HISS predicts that Ca2PtAu intermetallic in P4/mmm, #123 has a calculated band gap of 0.0 eV.
DD-r2SCANH gives Ta2NbSe6H3 in Cm, #8 a calculated band gap of 2.4 eV.